Computed values

Calculations on orthorhombic CaGdTl2 (001) (Amm2) with RPBE yield an adsorption energy of whole N2 in RPBE of -1.73 eV.

Calculations on tetragonal Sc4Pt3Sn (100) (P4/mmm) with RPBE yield an adsorption energy of whole N2 in RPBE of -0.26 eV.